Task: estimate the PET-MAD-S 1.6 (machine-learned potential) result for BaBiY (space group I4/mmm).
Answer: isotropic shear modulus μ (Hill approximation) 17.14 GPa, Young's modulus (Voigt–Reuss–Hill average) 44.08 GPa, elastic tensor component C11 52.57 GPa, elastic tensor component C12 27.99 GPa, elastic tensor component C13 20.63 GPa and elastic tensor component C33 65.82 GPa

Task: estimate the PET-OMat-S (machine-learned potential) result for Co2NiRuSi2 (space group P3m1).
Answer: isotropic shear modulus μ (Hill approximation) 50.21 GPa, Young's modulus (Voigt–Reuss–Hill average) 140.2 GPa, elastic tensor component C11 331.2 GPa, elastic tensor component C12 217.0 GPa, elastic tensor component C13 134.5 GPa and elastic tensor component C33 390.6 GPa

Task: estimate the PET-OMAD-S (machine-learned potential) result for CdCu2S4Si (space group I-42m).
Answer: isotropic shear modulus μ (Hill approximation) 29.04 GPa, Young's modulus (Voigt–Reuss–Hill average) 77.93 GPa, elastic tensor component C11 109.8 GPa, elastic tensor component C12 74.60 GPa, elastic tensor component C13 69.03 GPa and elastic tensor component C33 96.84 GPa

Q: What does PBEsol give for CsHg2PRbSb (space group P-3m1)?
A: The isotropic shear modulus μ (Hill approximation) is 15.53 GPa, the Young's modulus (Voigt–Reuss–Hill average) is 38.96 GPa, the elastic tensor component C11 is 69.06 GPa, the elastic tensor component C12 is 28.44 GPa, the elastic tensor component C13 is 9.79 GPa and the elastic tensor component C33 is 30.72 GPa.

Q: What does PET-MAD-S 1.6+D3(BJ) (machine-learned potential) give for Au2Na2PRb2Sb (space group Pm)?
A: The isotropic shear modulus μ (Hill approximation) is 9.64 GPa, the Young's modulus (Voigt–Reuss–Hill average) is 25.84 GPa, the Poisson's ratio (Voigt–Reuss–Hill average) is 0.340, the polycrystalline longitudinal sound velocity is 2.649 km s⁻¹, the aggregate shear-wave velocity V_S is 1.305 km s⁻¹ and the θ_D from the mean sound velocity is 143.7 K.

Q: What does PET-OMat-S+D3(BJ) (machine-learned potential) give for AlInN8Sc6 (space group C2/m)?
A: The isotropic shear modulus μ (Hill approximation) is 144.6 GPa, the Young's modulus (Voigt–Reuss–Hill average) is 351.3 GPa, the Poisson's ratio (Voigt–Reuss–Hill average) is 0.215, the polycrystalline longitudinal sound velocity is 9.014 km s⁻¹, the aggregate shear-wave velocity V_S is 5.433 km s⁻¹ and the θ_D from the mean sound velocity is 802.0 K.

Q: What does PET-MAD-S 1.6 (machine-learned potential) give for CdPb6STe6 (space group R3m)?
A: The isotropic shear modulus μ (Hill approximation) is 18.55 GPa, the Young's modulus (Voigt–Reuss–Hill average) is 48.52 GPa, the elastic tensor component C11 is 62.87 GPa, the elastic tensor component C12 is 30.33 GPa, the elastic tensor component C13 is 32.71 GPa and the elastic tensor component C33 is 61.22 GPa.

Task: estimate the SevenNet-l3i5 (machine-learned potential) result for MnCo3Te2Se2 (space group Cmm2).
Answer: isotropic shear modulus μ (Hill approximation) 10.70 GPa, Young's modulus (Voigt–Reuss–Hill average) 30.43 GPa, Poisson's ratio (Voigt–Reuss–Hill average) 0.422, polycrystalline longitudinal sound velocity 3.397 km s⁻¹, aggregate shear-wave velocity V_S 1.245 km s⁻¹ and θ_D from the mean sound velocity 156.6 K

Q: What does PET-OMat-S (machine-learned potential) give for Ca2LaPt2PdCd3 (space group Amm2)?
A: The isotropic shear modulus μ (Hill approximation) is 27.13 GPa, the Young's modulus (Voigt–Reuss–Hill average) is 71.89 GPa, the Poisson's ratio (Voigt–Reuss–Hill average) is 0.325, the polycrystalline longitudinal sound velocity is 3.539 km s⁻¹, the aggregate shear-wave velocity V_S is 1.803 km s⁻¹ and the θ_D from the mean sound velocity is 210.7 K.

Task: estimate the PET-MAD-S 1.6 (machine-learned potential) result for SnTi6Zn (space group P4/mmm).
Answer: isotropic shear modulus μ (Hill approximation) 32.55 GPa, Young's modulus (Voigt–Reuss–Hill average) 87.52 GPa, elastic tensor component C11 153.0 GPa, elastic tensor component C12 53.06 GPa, elastic tensor component C13 83.96 GPa and elastic tensor component C33 101.8 GPa

Task: estimate the SevenNet-0 (machine-learned potential) result for CdF6Os (space group R-3).
Answer: isotropic shear modulus μ (Hill approximation) 11.15 GPa, Young's modulus (Voigt–Reuss–Hill average) 26.92 GPa, elastic tensor component C11 24.81 GPa, elastic tensor component C12 3.01 GPa, elastic tensor component C13 14.02 GPa and elastic tensor component C33 38.88 GPa

Q: What does PET-OMAD-S (machine-learned potential) give for BeCd3S4 (space group I-42m)?
A: The isotropic shear modulus μ (Hill approximation) is 25.05 GPa, the Young's modulus (Voigt–Reuss–Hill average) is 66.82 GPa, the elastic tensor component C11 is 88.70 GPa, the elastic tensor component C12 is 56.74 GPa, the elastic tensor component C13 is 56.13 GPa and the elastic tensor component C33 is 86.48 GPa.

Q: What does LDA give for I2SeSr2 (space group R-3m) (lattice parameters set to Sr2TeI2 values)?
A: The isotropic shear modulus μ (Hill approximation) is 7.94 GPa, the Young's modulus (Voigt–Reuss–Hill average) is 18.92 GPa, the elastic tensor component C11 is 34.04 GPa, the elastic tensor component C12 is 5.93 GPa and the elastic tensor component C13 is 4.00 GPa.

Q: What does PET-OMat-S (machine-learned potential) give for Ta3Ru4Ti (space group I4/mmm)?
A: The isotropic shear modulus μ (Hill approximation) is 74.39 GPa, the Young's modulus (Voigt–Reuss–Hill average) is 202.0 GPa, the elastic tensor component C11 is 340.2 GPa, the elastic tensor component C12 is 195.5 GPa, the elastic tensor component C13 is 191.8 GPa and the elastic tensor component C33 is 297.1 GPa.

Q: What does PBEsol give for CdIn5La (space group P4/mmm)?
A: The isotropic shear modulus μ (Hill approximation) is 20.84 GPa, the Young's modulus (Voigt–Reuss–Hill average) is 55.23 GPa, the elastic tensor component C11 is 78.65 GPa, the elastic tensor component C12 is 34.75 GPa, the elastic tensor component C13 is 41.03 GPa and the elastic tensor component C44 is 21.59 GPa.

Task: estimate the PET-OMat-S (machine-learned potential) result for InAl4PSb4 (space group I-4) (at 1 GPa).
Answer: isotropic shear modulus μ (Hill approximation) 28.25 GPa, Young's modulus (Voigt–Reuss–Hill average) 72.57 GPa, elastic tensor component C11 87.35 GPa, elastic tensor component C12 37.25 GPa, elastic tensor component C13 43.40 GPa and elastic tensor component C33 82.10 GPa

Q: What does r²SCAN give for K2UF6 (space group P-62m)?
A: The isotropic shear modulus μ (Hill approximation) is 23.70 GPa, the Young's modulus (Voigt–Reuss–Hill average) is 61.80 GPa, the maximum atom-resolved spin moment is 1.699 Bohr magnetons, the Poisson's ratio (Voigt–Reuss–Hill average) is 0.304, the polycrystalline longitudinal sound velocity is 4.026 km s⁻¹ and the aggregate shear-wave velocity V_S is 2.137 km s⁻¹.

Q: What does SevenNet-l3i5 (machine-learned potential) give for Ca2O8Pb3 (space group C2/m)?
A: The isotropic shear modulus μ (Hill approximation) is 32.16 GPa, the Young's modulus (Voigt–Reuss–Hill average) is 85.72 GPa, the Poisson's ratio (Voigt–Reuss–Hill average) is 0.333, the polycrystalline longitudinal sound velocity is 4.382 km s⁻¹, the aggregate shear-wave velocity V_S is 2.194 km s⁻¹ and the θ_D from the mean sound velocity is 291.6 K.

Task: estimate the BEEF-vdW result for PtS2 (space group P-3m1) (lattice parameters set to NiS2 values).
Answer: isotropic shear modulus μ (Hill approximation) 44.38 GPa, Young's modulus (Voigt–Reuss–Hill average) 115.1 GPa, elastic tensor component C11 255.7 GPa, elastic tensor component C12 106.2 GPa, elastic tensor component C13 73.63 GPa and elastic tensor component C33 68.25 GPa

Task: estimate the PET-MAD-S 1.6 (machine-learned potential) result for Cs3RhF6 (space group Fm-3m).
Answer: isotropic shear modulus μ (Hill approximation) 9.98 GPa, Young's modulus (Voigt–Reuss–Hill average) 27.42 GPa, energy difference ΔE with respect to the C2/m phase 5.99 meV atom⁻¹ and Poisson's ratio (Voigt–Reuss–Hill average) 0.374

Task: estimate the MACE-MPA-0 (machine-learned potential) result for Lu4Si3GeO14 (space group R-3m).
Answer: isotropic shear modulus μ (Hill approximation) 116.3 GPa, Young's modulus (Voigt–Reuss–Hill average) 295.7 GPa, elastic tensor component C11 369.1 GPa, elastic tensor component C12 131.0 GPa, elastic tensor component C13 158.0 GPa and elastic tensor component C33 306.5 GPa

Q: What does PET-OMAD-S (machine-learned potential) give for N3Sc2Sn (space group P-3m1)?
A: The isotropic shear modulus μ (Hill approximation) is 121.4 GPa, the Young's modulus (Voigt–Reuss–Hill average) is 297.2 GPa, the elastic tensor component C11 is 346.4 GPa, the elastic tensor component C12 is 95.09 GPa, the elastic tensor component C13 is 92.82 GPa and the elastic tensor component C33 is 361.7 GPa.

Task: estimate the PET-MAD-S 1.6 (machine-learned potential) result for Li2SiSrTe4 (space group I222).
Answer: isotropic shear modulus μ (Hill approximation) 15.15 GPa, Young's modulus (Voigt–Reuss–Hill average) 38.81 GPa, Poisson's ratio (Voigt–Reuss–Hill average) 0.281, polycrystalline longitudinal sound velocity 3.340 km s⁻¹, aggregate shear-wave velocity V_S 1.845 km s⁻¹ and θ_D from the mean sound velocity 197.3 K

Q: What does PET-OMat-S (machine-learned potential) give for LaFeCN (space group P4/nmm)?
A: The isotropic shear modulus μ (Hill approximation) is 67.60 GPa, the Young's modulus (Voigt–Reuss–Hill average) is 178.9 GPa, the elastic tensor component C11 is 248.9 GPa, the elastic tensor component C12 is 159.1 GPa, the elastic tensor component C13 is 116.8 GPa and the elastic tensor component C33 is 239.2 GPa.

Q: What does r²SCAN give for MgSSe3Zn3 (space group P3m1)?
A: The isotropic shear modulus μ (Hill approximation) is 25.84 GPa, the Young's modulus (Voigt–Reuss–Hill average) is 68.19 GPa, the elastic tensor component C11 is 99.80 GPa, the elastic tensor component C12 is 47.08 GPa and the elastic tensor component C13 is 37.71 GPa.

Q: What does EAM (force field) give for TaW2Cu (space group Fm-3m)?
A: The isotropic shear modulus μ (Hill approximation) is 100.8 GPa, the Young's modulus (Voigt–Reuss–Hill average) is 263.6 GPa, the elastic tensor component C11 is 335.2 GPa, the elastic tensor component C12 is 173.9 GPa, the elastic tensor component C44 is 117.1 GPa and the Poisson's ratio (Voigt–Reuss–Hill average) is 0.307.

Task: estimate the SevenNet-0 (machine-learned potential) result for AlInLa2O6 (space group R-3).
Answer: isotropic shear modulus μ (Hill approximation) 50.03 GPa, Young's modulus (Voigt–Reuss–Hill average) 134.9 GPa, elastic tensor component C11 240.9 GPa, elastic tensor component C12 126.7 GPa, elastic tensor component C13 88.60 GPa and elastic tensor component C33 246.6 GPa

Q: What does MACE-MPA-0 (machine-learned potential) give for AgLiO4S (space group I-4)?
A: The isotropic shear modulus μ (Hill approximation) is 10.43 GPa, the Young's modulus (Voigt–Reuss–Hill average) is 28.81 GPa, the elastic tensor component C11 is 55.52 GPa, the elastic tensor component C12 is 31.41 GPa, the elastic tensor component C13 is 34.77 GPa and the elastic tensor component C33 is 48.73 GPa.

Task: estimate the MACE-MPA-0 (machine-learned potential) result for InBiS2 (space group R-3m).
Answer: isotropic shear modulus μ (Hill approximation) 21.72 GPa, Young's modulus (Voigt–Reuss–Hill average) 59.26 GPa, elastic tensor component C11 99.48 GPa, elastic tensor component C12 56.12 GPa, elastic tensor component C13 38.55 GPa and elastic tensor component C33 211.2 GPa

Q: What does r²SCAN give for As2CdK4 (space group R-3m)?
A: The isotropic shear modulus μ (Hill approximation) is 7.85 GPa, the Young's modulus (Voigt–Reuss–Hill average) is 20.26 GPa, the elastic tensor component C11 is 28.94 GPa, the elastic tensor component C12 is 9.44 GPa and the elastic tensor component C13 is 7.41 GPa.

Task: estimate the SevenNet-0 (machine-learned potential) result for RhAg3Cu4 (space group P2/m).
Answer: isotropic shear modulus μ (Hill approximation) 32.64 GPa, Young's modulus (Voigt–Reuss–Hill average) 89.81 GPa, Poisson's ratio (Voigt–Reuss–Hill average) 0.376, polycrystalline longitudinal sound velocity 4.124 km s⁻¹, aggregate shear-wave velocity V_S 1.839 km s⁻¹ and θ_D from the mean sound velocity 252.5 K

Q: What does AM05 give for pyrite-type O2Pb (space group Pa-3)?
A: The isotropic shear modulus μ (Hill approximation) is 58.82 GPa, the Young's modulus (Voigt–Reuss–Hill average) is 155.5 GPa, the elastic tensor component C11 is 210.5 GPa, the elastic tensor component C12 is 113.4 GPa, the elastic tensor component C44 is 66.85 GPa and the Poisson's ratio (Voigt–Reuss–Hill average) is 0.322.